cyclic C(CHCH$_{3}$)CHCHCHCHCH adsorbed on the Mo(321) surface was studied in rev-vdW-DF2, where its Bader charge on the adsorbate (net) equals -1.14 e, its adsorbate-induced work function change, one adsorbate per 1.11 nm² equals -0.57 eV and its harmonic ν$_{max}$ of the adsorbate equals 3077 cm^-1.

Within optB88-vdW//rev-vdW-DF2, cleavage of hydrogen from surface-bound CH$_{3}$C(CH)C(CH$_{2}$)CH$_{2}$, with CH$_{3}$C(C)C(CH$_{2}$)CH$_{2}$ and H both staying adsorbed, on RuAl(100) terminated by aluminum (remark: not checked against measurements) is found to have a ΔE of reaction with adsorbates at infinite separation of 0.98 eV.

Within PBEsol, t-ZrO$_{2}$:Er (P42/nmc) with 6.25% Er on the cation sublattice and 1.56% charge-compensating V_O on the O sublattice (stress-free, Zr$_{30}$Er$_{2}$O$_{63}$ SQS supercell, one configuration) (remark: not checked against measurements) is found to have an average high-frequency dielectric constant ε$_{∞}$ of 5.51.

Within LDA, Ruddlesden-Popper Ca3Ti2O7 ((001) film at -2% biaxial strain, space group Cmc21, the ideal Ruddlesden-Popper cell's axes a ≤ b, single domain at 0 K and fixed strain) (remark: the same calculation in r2SCAN+rVV10 missed its lab check; the cell is polar, so this may be a frozen ferroelectric's response) is found to have a mean zero-frequency dielectric permittivity ε(0) of 53.2, an out-of-plane static dielectric constant of 27.9, a zero-frequency relative permittivity along a of 65.8, a zero-frequency dielectric constant for E ∥ b of 65.8 and a static relative permittivity along the c axis of 27.9.

oxidative attack by aqueous H$_{2}$O$_{2}$ on the Ge–H bond of the Ge model cluster GeH(GeH$_{3}$)$_{2}$-H (etchant conc. 1 M, single-step oxidation, 4 added explicit H₂O) was studied in LC-ωPBE-D3(BJ)/SMD//B3LYP-D4 (remark: this method missed its lab check), where its Gibbs free energy of the reactant complex relative to the separated reactants at 25 °C equals 25.8 kJ mol⁻¹, its relative Gibbs free energy of the TS (separated reactants = 0, 25 °C, forms Ge-O and H-O, breaks Ge-H and O-O, transfers 3 H) equals 179.3 kJ mol⁻¹ and its ΔG of the product complex vs. separated reactants (25 °C) equals -338.4 kJ mol⁻¹.

wurtzite-type ZnO with magnesium substituted on 33.3% of the cation sites (single-domain (0001) epitaxial film, -1% biaxial strain, alloy modeled by one Zn$_{32}$Mg$_{16}$O$_{48}$ SQS) was studied in r2SCAN+rVV10 (remark: this method missed its lab check), where its piezoelectric strain coefficient d$_{33}$,f of a clamped thin film, normal to the film plane equals 5.84 pm/V.

Within r2SCAN+rVV10 with HSE06 band edges, C in an interstitial position (C$_\text{i}$) in molybdenite (molybdenum disulfide) (space group P6$_{3}$/mmc, No. 194) (remark: a lower state may be missing) is found to have a trap level E$_{t}$ − E$_{v}$ (0/-1) of 0.69 eV, a trap depth E$_{c}$ − E$_{t}$ (0/-1) of 0.79 eV, a trap level E$_{t}$ − E$_{v}$ (-1/-2) of 1.10 eV and a trap depth E$_{c}$ − E$_{t}$ (-1/-2) of 0.37 eV.

The reaction RuO4 → RuO3* + O* at a full inhibitor layer of methanesulfonic acid (bound by MeSO3H → CH3SO3* + ½ H2; 5.7 per nm²), less one molecule per cell, on bare Ru(0001) surface (supercell area 1.57 nm², p$_{gas}$ = 10 Pa) was studied in transition-state theory on optB88-vdW//r2SCAN+rVV10 (remark: not checked against measurements; from a constrained structure, not a true saddle; its electronic state is in doubt; the inhibitors move aside, over an unknown barrier; with estimated vibrations), where its Arrhenius E$_{a}$ of the reaction from the adsorbed state at 250 °C equals 0.86 eV, its base-10 logarithm of the unimolecular rate constant from the adsorbed state in s⁻¹ at 250 °C equals 4.9, its log10 of the rate constant of the reverse reaction in s⁻¹ at 250 °C equals 4.3 and its log₁₀ of the forward reaction rate per surface site (s⁻¹) at 250 °C, back reaction ignored equals 4.2.

An O atom (bonded to 1 Ga and 2 Zn; to 1 Ga and 3 Zn without the defect; 3.57 Å from the defect) at an O vacancy (charge 0; the missing O was bonded to 1 Ga and 3 Zn; nearest metals Zn at 1.7 Å, Ga at 1.8 Å, Zn at 2.2 Å, Zn at 3.3 Å and Zn at 3.5 Å) in a-InGaZnO$_{4}$ at a low density of 5.53 g/cm³ was studied in r2SCAN (remark: such values missed their lab check; a learned potential made the glass), where its ¹⁷O quadrupole coupling C_Q (eQV_zz/h) equals -3.20 MHz and its EFG tensor asymmetry equals 0.75.

gaseous Al(C5Me5)Me2 (name: dimethyl(pentamethylcyclopentadienyl)aluminium) was studied in ωB97M-V without VV10//ωB97X-D3(BJ) (remark: not checked against measurements), where its mean static electronic polarisability equals 24.4 Å³.

Within PBEsol, rutile TiO2 with 1 Al for Ti and 1 interstitial Li in 8 formula units (lowest arrangement found, stress-free, space group P1, the ideal rutile cell's axes a ≤ b) (remark: the same calculation in r2SCAN+rVV10 missed its lab check; the cell is polar, so this may be a frozen ferroelectric's response; undoped rutile TiO2 comes out much too soft) is found to have a soft-mode frequency along the a axis of 183 cm^-1, a soft TO mode frequency for E ∥ b of 101 cm^-1, a soft-mode frequency (E ∥ c) of 115 cm^-1, an a-axis soft-mode contribution normalized to the a-axis ionic dielectric constant of 0.15, a fractional soft-mode contribution to ε$_{ion}$ along b of 0.25 and a c-axis soft-mode contribution normalized to the c-axis ionic dielectric constant of 0.11.

the gas-phase dissociative electron attachment e⁻ + MgH(NHMe) → MgH⁻ + NHMe was studied in ωB97M-V//ωB97X-D3(BJ) (remark: not checked against measurements), where its thermochemical threshold E$_{th}$(0 K) equals 2.41 eV.

The reaction BH3(g) → BH2* + H* (dissociative adsorption) at the two atoms of one dimer (bare Ge and bare Ge) on clean Si(001) (2×1) with two atomic layers of Ge on top (2.36 nm² simulation cell) was studied in transition-state theory on rev-vdW-DF2//r2SCAN+rVV10 (remark: r2SCAN+rVV10 missed its lab check on barriers), where its log10 of the rate constant in s⁻¹ from the adsorbed state at 400 °C equals 11.8, its log10 of the rate constant in s⁻¹ from the adsorbed state at 600 °C equals 12.1, its log10 of the rate constant in s⁻¹ from the adsorbed state at 800 °C equals 12.3 and its log10 of the rate constant in s⁻¹ from the adsorbed state at 1000 °C equals 12.5.

Interstitial Ag in HfO2 (space group Pca21) (in the lowest form on its migration path) was studied in r2SCAN (remark: a rival form or path lies close; the supercell may bias an open shell's anisotropy; not checked against measurements), where its lowest eigenvalue of the elastic dipole tensor in charge state 0 (positive for lattice expansion) equals 17.1 eV, its intermediate principal elastic dipole component, charge 0 (sign convention: positive = expansive) equals 24.8 eV and its largest eigenvalue of the defect force-dipole tensor at charge 0 (positive when the defect expands the lattice) equals 32.6 eV.

Within transition-state theory on optB88-vdW//r2SCAN+rVV10, the reaction O-H* + Ru(tmm)(CO)3 → O-Ru(CO)3(tmm·H)* (Ru(tmm)(CO)3 = tricarbonyl(trimethylenemethane)ruthenium) at a full inhibitor layer of bis(dimethylamino)dimethylsilane (bound by SiMe2(NMe2)2 + H* → SiC4H12N* + C2H7N; 2.0 per nm²) on OH/NH-covered β-Si$_{3}$N$_{4}$(0001), with 6.0 OH nm⁻² and 6.0 NH nm⁻² (supercell area 1.50 nm², p$_{gas}$ = 10 Pa) (remark: not checked against measurements; a structure isn't fully relaxed; from a constrained structure, not a true saddle; the slab has a lower form; with estimated vibrations) is found to have a base-10 logarithm of the unimolecular rate constant from the adsorbed state in s⁻¹ at 250 °C of -25.6.

Within G0W0 from r2SCAN + r2SCAN+rVV10 relaxation energies, Ta substituting for Cd (TaCd) in greenockite (cadmium sulfide) (remark: spin-orbit coupling matters here, and is left out; less sure for a partly filled d or f shell; an unsure finite-size correction; not converged with the cell's size; not checked against measurements) is found to have a trap level E$_{t}$ − E$_{v}$ (+3/+2) of 1.25 eV.

Within HSE06, the N-H pair (N$_\text{O}$–H$_\text{i}$) in c-indium oxide (charge +1, spin 1/2, about C1 symmetry, nucleus: In with 5 O at 2.15 to 2.23 Å and 1 N at 2.19 Å, 2.19 Å from the atom with the most spin) (remark: this charge is never the stable one; the sign means little, as η is near 1) is found to have an e²Qq/h of ¹¹⁵In of 122 MHz and an asymmetry parameter of the electric-field-gradient (EFG) tensor of 0.94.

Within ωB97M-V//ωB97X-D3(BJ), the gas-phase dissociation InCl(OiPr)⁺ → In(OiPr) + Cl⁺ (remark: not checked against measurements; the ion is at best metastable) is found to have a dissociation energy at 0 K of 7.59 eV.

the perovskite modification of SrSnO$_{3}$ (epitaxial (001) film, in-plane biaxial strain of +1%, orthorhombic Pnma, pseudocubic a ≤ b, monodomain, 0 K, strain held fixed) was studied in r2SCAN+rVV10 with PBEsol's Born charges and ε∞ (remark: not checked against measurements), where its minimum principal static relative permittivity equals 15.2, its second-largest principal static dielectric constant equals 15.8 and its largest principal static dielectric constant equals 18.6.

the gas-phase silylation reaction Al(CH$_{3}$)$_{2}$Cl + Si$_{2}$H$_{6}$ → Al(SiH$_{3}$)(CH$_{3}$)$_{2}$ + SiH$_{3}$Cl was studied in CCSD(T)//ωB97X-D3(BJ) (remark: not checked against measurements), where its enthalpy of reaction at 298 K equals 83.6 kJ mol⁻¹.

Within HSE06, the Li-H pair (Li$_\text{Ga}$–H$_\text{i}$) in wurtzite gallium nitride (net magnetization 2 μB (q = +1), 1 μB (q = 0)) is found to have an offset ΔQ of the potential energy curve minima for charge states +1 and 0 of 1.89 amu^½ Å and a largest atomic displacement between the +1 and 0 charge states of 0.16 Å.

the reaction NO* → N* + O* on Al/Ni-terminated NiAl(110) was studied in RPBE//rev-vdW-DF2 (remark: not checked against measurements), where its ΔE of reaction with adsorbates at infinite separation equals -2.45 eV.

Within ωB97M-V/SMD//B3LYP-D4, the aqueous cleavage of the Si-O bond of Si(NH2)3-OSiH3 (a cluster model of silicon oxynitride) by acid hydrolysis with H3O⁺ (3 further explicit waters, etchant at 1 mol/L, associative path) (remark: this method missed its lab check; probably overstates the barrier, as another protonated group would leave first) is found to have a Δ‡G at 25 °C (greatest increase from the reactants or any preceding local minimum) of 103.5 kJ mol⁻¹ and a lg(k/s⁻¹) per bond from Eyring theory at 25 °C and c(etchant) = 1 mol/L of -5.3.

Within optB88-vdW//rev-vdW-DF2, the reaction Ir(EtCp)(cod)* → Ir(cyclo[C(CHCH3)CHCHCHCH])(cod)* + H* on Ir(111) precovered with 5.0 O per nm² (1.61 nm² cell, cod: 1,5-cyclooctadiene) (remark: the same calculation in rev-vdW-DF2 missed its lab check on clean surfaces' barriers) is found to have a barrier height from the adsorbed reactant to the transition state of 1.03 eV and an E$_{TS}$(covered) − E$_{TS}$(clean), both relative to the gas phase of 0.14 eV.